Simulation summary

Crystal & System & Functional & Remark & ΔBE(Hf 4f7/2) vs. the substrate peak [eV] \\
\hline
bare, unpassivated (001) surface of the monoclinic polymorph of HfO$_{2}$ & surface Hf atom (bonded to 4 O, and to O of the adsorbate; 0.9 Å below the adsorbate-free surface's top heavy atom) beside intact adsorbed iPrOH, adsorbed at an areal density of 0.95/nm² & HSE06 ΔSCF on r²SCAN+rVV10 geometries & its lab check passed, but had no case like this; the surface is metastable, as it has a lower form; at best metastable, as a reacted form is lower; a bond of the surface opens; less sure for a transition metal in a compound & 0.28 \\